compound, symmetry, functional, remark, result
Ba16Zr7RuO32, P4/mmm, r2SCAN0, -, cell volume per atom 16.5 Å³/atom
(03-2)-oriented Ti7Ta8WC16 surface, P-1, r2SCAN, -, surface energy σ 1.72 J m⁻²
Lu8PdGe3O20, P1, r2SCAN, -, ρ 8.12 g/cm³; energy above the lowest-energy combination of other phases 104 meV/atom; cohesive energy Ec 6.28 eV/atom
Mo3Re2C, P4132, r2SCAN, -, cell volume per atom 13.7 Å³/atom
beta-CsBiS2, -, r2SCAN+rVV10, -, cell volume per atom 33.2 Å³/atom
VO2(M1), P21/c, r2SCAN+U+rVV10, -, rigidity modulus 102 GPa; Young's modulus 266 GPa
Y2Hf2N3, R-3m, r2SCAN, -, compression modulus 148 GPa
(211)-oriented W2Si surface, I4/mcm, r2SCAN, -, work function Φ 4.60 eV
Nb4FeSi, P4/mcc, r2SCAN, -, ρ 7.79 g/cm³; energy above the lowest-energy combination of other phases 79 meV/atom; cohesive energy Ec 6.10 eV/atom; D(EF) 0.91 per eV per atom
KU3O9, P6/mmm, r2SCAN, the magnetic order is undecided, maximum on-site magnetic moment 0.30 Bohr magnetons; magnetisation μ0M 0.05 T; absolute spin polarisation at the Fermi level 100 %; min(E_non-FM) − EFM 1 meV per magnetic atom
distorted infinite-layer CaFeO2, -, r2SCAN+U+rVV10, -, maximum on-site magnetic moment 3.34 Bohr magnetons; magnetisation μ0M 0.00 T; min(E_non-FM) − EFM -98 meV per magnetic atom
Li2SnTeO6, Pnn2, r2SCAN, -, net spin moment 0.00 Bohr magnetons per atom